| formula | case | method | remark | result |
|---|---|---|---|---|
| OH-terminated monoclinic HfO2(-111) (2.3 terminal and 2.3 bridging OH nm⁻²) | reaction O-[C3H9Si]* + MoO2Cl2 → O-MoOCl2(O[C3H9Si])* at a full inhibitor layer of (dimethylamino)trimethylsilane (bound by SiMe3(NMe2) + H* → SiC3H9* + C2H7N; 3.1 per nm²), less one molecule per cell,, in-plane cell area 1.31 nm², pressure of the gas 10 Pa | transition-state theory on rev-vdW-DF2//r2SCAN+rVV10 | not checked against measurements; a higher saddle may lie on the way; the product can fall back, so it assumes a further step that takes 1 s; the reference layer relaxed to a lower form; with estimated vibrations | log10 of the net turnover frequency in s⁻¹ at 250 °C, neglecting competing reactions 1.4; log10 of the net turnover frequency in s⁻¹ at 400 °C, neglecting competing reactions -1.3; log10 of the net turnover frequency in s⁻¹ at 550 °C, neglecting competing reactions -3.4 |
| clean (111) surface of rhodium | MoCl5 adsorbed on a full inhibitor layer of aniline (bound by aniline → C6H6N* + ½ H2; 3.0 per nm²), less one molecule per cell,, in-plane cell area 0.99 nm², pressure of the gas 10 Pa | transition-state theory on r2SCAN+rVV10 | not checked against measurements; r2SCAN+rVV10's magnetism here may be an artefact; with estimated vibrations | log10 θeq of the intact molecule at 400 °C, neglecting reactions 0.0 |
| clean (110) surface of tungsten | reaction [C5H14NSi]* + Al(iBu)3 → iBu* + [C5H14NSi]Al(iBu)2* (Al(iBu)3 = triisobutylaluminium) at a full inhibitor layer of (dimethylamino)trimethylsilane (bound by SiMe3(NMe2) → SiC5H14N* + ½ H2; 2.0 per nm²), in-plane cell area 1.48 nm², pressure of the gas 10 Pa | transition-state theory on rev-vdW-DF2//r2SCAN+rVV10 | not checked against measurements; the product can fall back, so it assumes a further step that takes 1 s; with estimated vibrations | log10 of the net turnover frequency in s⁻¹ at 150 °C, neglecting competing reactions -27.3; log10 of the net turnover frequency in s⁻¹ at 250 °C, neglecting competing reactions -23.0; log10 of the net turnover frequency in s⁻¹ at 350 °C, neglecting competing reactions -21.6 |
| bare Cu(111) | reaction AlMe2(OiPr) → AlMe(OiPr)* + Me* (AlMe2(OiPr) = isopropoxodimethylaluminium) at a full inhibitor layer of acetylacetone (enol) (bound by Hacac → C5H7O2* + ½ H2; 2.7 per nm²), 1.48 nm² cell, gas at 10 Pa | transition-state theory on rev-vdW-DF2//r2SCAN+rVV10 | not checked against measurements; from a constrained structure, not a true saddle; the inhibitors move aside, over an unknown barrier; the top may be a constrained point on the way into the layer; with estimated vibrations | lg(k/s⁻¹) for the reaction starting from the adsorbed state, 250 °C 1.1 |
| amorphous MoO3 with 4.1 OH/nm² (model of the native oxide on Mo) | reaction [C4H9O3P]H* + MoCl5 → [C4H9O3P]MoCl4* + HCl at a full inhibitor layer of butylphosphonic acid (bound by BuPO3H2 + OH* → PC4H10O3* + H2O; 3.4 per nm²), in-plane cell area 1.46 nm², pressure of the gas 10 Pa | transition-state theory on r2SCAN+rVV10 | not checked against measurements; a chelated product may be lower; from a constrained structure, not a true saddle; one patch of a glass that a learned potential made; the products lie above the transition state; the separated products may be too high; with estimated vibrations | log10 of the net turnover frequency in s⁻¹ at 250 °C, neglecting competing reactions -1.0; log10 of the net turnover frequency in s⁻¹ at 400 °C, neglecting competing reactions -0.4; log10 of the net turnover frequency in s⁻¹ at 550 °C, neglecting competing reactions -0.1 |
| bare TiN(100) | reaction Co(CO)3(NO) → O* + C3CoNO3* at a full inhibitor layer of aniline (bound by aniline → C6H6N* + ½ H2; 4.5 per nm²), 1.78 nm² cell | rev-vdW-DF2//r2SCAN+rVV10 | not checked against measurements | ΔETS (vs. separated reactants) 2.26 eV; activation energy Ea referenced to the adsorbed state 2.50 eV; change in transition-state energy on inhibition, inhibited minus uninhibited, most favourable site on each surface 3.50 eV; adsorbed-product state energy with respect to the isolated reactants 0.64 eV |
| Si(100)-(2×1) surface with one OH and one H per dimer and all OH groups aligned on one side of the row | reaction O-H* + MoCl5 → O-MoCl4* + HCl, in-plane cell area 1.18 nm², pressure of the gas 10 Pa | transition-state theory on rev-vdW-DF2//r2SCAN+rVV10 | this method missed its lab check on sticking probabilities; a lower, reacted state exists; includes a surface proton's move; other bonds change too | log10 of the net turnover frequency in s⁻¹ at 150 °C, neglecting competing reactions 4.2; log10 of the net turnover frequency in s⁻¹ at 250 °C, neglecting competing reactions 4.1; log10 of the net turnover frequency in s⁻¹ at 350 °C, neglecting competing reactions 4.1; log10 of the net turnover frequency in s⁻¹ at 450 °C, neglecting competing reactions 4.0 |
| amorphous Si3N4 with 4.3 NH2 and 4.3 NH per nm² | reaction [C4H10O3Si]H* + MoCl5 → [C4H10O3Si]MoCl4* + HCl at a full inhibitor layer of butyltrihydroxysilane (bound by Si(nBu)(OH)3 + NH2* → SiC4H11O3* + NH3; 3.4 per nm²), 1.16 nm² cell | optB88-vdW//r2SCAN+rVV10 | not checked against measurements; from a constrained structure, not a true saddle; its edge-sharing tetrahedra may be unusually reactive; one patch of a glass that a learned potential made; the slab has a lower form | ΔETS (vs. separated reactants) 0.15 eV |
| amorphous TiO2 with 4.1×10¹⁴ OH/cm² | reaction O-[C3H9Si]* + TiCl4 → O-TiCl3* + [C3H9Si]Cl at a full inhibitor layer of (dimethylamino)trimethylsilane (bound by SiMe3(NMe2) + H* → SiC3H9* + C2H7N; 3.4 per nm²), in-plane cell area 1.46 nm², pressure of the gas 10 Pa | transition-state theory on rev-vdW-DF2//r2SCAN+rVV10 | not checked against measurements; one patch of a glass that a learned potential made; with estimated vibrations | log10 of the net turnover frequency in s⁻¹ at 150 °C, neglecting competing reactions -8.9; log10 of the net turnover frequency in s⁻¹ at 250 °C, neglecting competing reactions -7.5; log10 of the net turnover frequency in s⁻¹ at 350 °C, neglecting competing reactions -6.4 |
| uncovered cubic TaN(100) in a distorted form | HfCl4 adsorbed on a full inhibitor layer of (dimethylamino)trimethylsilane (bound by SiMe3(NMe2) → SiC5H14N* + ½ H2; 1.9 per nm²), 1.54 nm² periodic slab model | r2SCAN+rVV10 | not checked against measurements; its electronic state is in doubt; the ideal slab's distortion is peculiar to this cell | molecular E_ads, negative for exothermic adsorption -2.78 eV |
| hydroxylated monoclinic ZrO2(-111), with 4.5 bridging OH per nm² | reaction [C2H3O2]* + HfCl4 → Cl* + [C2H3O2]HfCl3* at a full inhibitor layer of acetic acid (bound by AcOH + OH* → C2H3O2* + H2O; 4.5 per nm²), less one molecule per cell,, 1.33 nm² cell | HSE06-D3(BJ)//r2SCAN+rVV10 | not checked against measurements; in the adsorbed product the ligand only bridges to the surface | adsorbed-product state energy with respect to the isolated reactants -2.86 eV |
| bare Ru(0001) | H2 adsorbed on a full inhibitor layer of isopropanol (bound by iPrOH → C3H7O* + ½ H2; 3.8 per nm²), 1.57 nm² cell, gas at 10 Pa | transition-state theory on rev-vdW-DF2//r2SCAN+rVV10 | r2SCAN+rVV10 missed its lab check on layers' densities and losses; the adsorbed molecule has a nearly broken bond | log10 θeq of the intact molecule at 250 °C, neglecting reactions -7.4 |
| clean CoSi2(111) surface with Si-Co-Si trilayer termination | MoCl5 adsorbed on a full inhibitor layer of aniline (bound by aniline → C6H6N* + H*; 3.6 per nm²), less one molecule per cell,, 1.10 nm² periodic slab model | transition-state theory on r2SCAN+rVV10 | not checked against measurements; with estimated vibrations | Arrhenius activation energy for molecular desorption (400 °C) 2.44 eV; log10 of the prefactor of molecular desorption in s⁻¹ at 400 °C 18.9; log10 of the molecular desorption rate constant in s⁻¹ at 250 °C -4.7; log10 of the molecular desorption rate constant in s⁻¹ at 400 °C 0.6; log10 of the molecular desorption rate constant in s⁻¹ at 550 °C 3.9 |
| amorphous Al2O3 with 7.2×10¹⁴ OH/cm² | MoCl5 adsorbed on a full inhibitor layer of trimethoxy(phenyl)silane (bound by SiPh(OMe)3 + H* → SiC8H11O2* + CH4O; 1.8 per nm²), 1.11 nm² periodic slab model | transition-state theory on HSE06-D3(BJ)//r2SCAN+rVV10 | not checked against measurements; one patch of a glass that a learned potential made; the slab has a lower form; with estimated vibrations | Arrhenius activation energy for molecular desorption (400 °C) 0.95 eV; log10 of the molecular desorption rate constant in s⁻¹ at 250 °C 9.0; log10 of the molecular desorption rate constant in s⁻¹ at 400 °C 11.1; log10 of the molecular desorption rate constant in s⁻¹ at 550 °C 12.4 |
| (101) surface of α-cristobalite SiO2 with 4.9 Si–H bonds per nm² | methoxo(methyl)bis(methylcyclopentadienyl)hafnium adsorbed, 1.63 nm² periodic slab model | transition-state theory on HSE06-D3(BJ)//r2SCAN+rVV10 | not checked against measurements | log10 of the molecular desorption rate constant in s⁻¹ at 150 °C 10.1; log10 of the molecular desorption rate constant in s⁻¹ at 250 °C 11.7; log10 of the molecular desorption rate constant in s⁻¹ at 350 °C 12.7 |
| disordered RuO2 layer on Ru(0001), with 3.8 OH per nm² (a model of ruthenium's native oxide), carrying the product of O-H* + MoOCl4 → O-MoOCl3* + HCl | reaction MoOCl3* + H2 → MoHCl3(OH)*, 1.57 nm² periodic slab model | optB88-vdW//r2SCAN+rVV10 | not checked against measurements; its electronic state is in doubt; one patch of a glass that a learned potential made | activation energy Ea referenced to the adsorbed state 1.31 eV; ΔETS (vs. separated reactants) 1.21 eV; adsorbed-product state energy with respect to the isolated reactants 0.39 eV |